Crystal & Space group & System & Method & E_f [eV/atom] \\
\hline
In₂HfO₅ & P2₁/c, no. 14 & - & r²SCAN & -2.52 \\
Ti₂VCN₂ & Immm, no. 71 & - & r²SCAN & -1.45 \\
BaMn₃NiAs₃ & P4/nmm, no. 129 & - & r²SCAN & -0.70 \\
SrCdHf₂O₆ & Pmn2₁, no. 31 & - & r²SCAN & -3.19 \\
Fe₈P & P6₃/mmc, no. 194 & - & r²SCAN & -0.07 \\
Ba₂Ag₄O₃ & Immm, no. 71 & - & r²SCAN & -1.24 \\
Ga₂MoO₆ & P4₂/mnm, no. 136 & - & r²SCAN & -2.01 \\
CoAl₃O₆ & R32, no. 155 & without spin polarization & r²SCAN & -2.79 \\
ZrTaN₃ & P6/mmm, no. 191 & - & r²SCAN & -1.33 \\
ordered Ba₀.₂₅Sr₁.₇₅TiTcO₆ & Pmmm, no. 47 & - & r²SCAN & -2.94 \\
alpha-Cu₃V₂O₈ & - & - & r2SCAN+U & -1.64 \\
Cs3Al2H9 & P63/mmc & - & r2SCANh & -0.34 \\